At the r²SCAN on HSE06 geometries level, Hg on a lattice site (HgGe) in Ge (at the measured lattice, charge 0, spin 1, about C3v symmetry, nucleus: Ge with 3 Ge at 2.43 Å and 1 Hg at 2.50 Å, 2.5 Å from the atom with the most spin) (remark: the ground state is unsure; probably depends on the cell's size; sensitive to the k-mesh; rough, as it's sensitive to the k-mesh; the isotropic part lacks core polarization) shows an isotropic hyperfine coupling A_iso of the ⁷³Ge nucleus of 4.33 MHz and an anisotropic ⁷³Ge hyperfine coupling constant b (A∥ = a + 2b) of 0.27 MHz.

At the RPBE on rescaled r²SCAN geometries level, Cl trapped at a vacancy of Si in MoSi2 [I4/mmm] (Cl next to 5 Mo and 9 Si, including the vacancy's formation, Cl taken from HCl with release of H2, removed Si referred to the pure element) (remark: not checked against measurements; vacancy energies converge slowly with the cell's size in this crystal) shows an energy of solution ΔE_sol (ZPE not included) of 4.69 eV and a ZPE-corrected solution energy (ZPE from r2SCAN) of 4.69 eV.